Computed values

With DFT (PBEsol), we obtain for CdZnTe2 [P3m1, no. 156] a theoretical E_gap of 0.71 eV.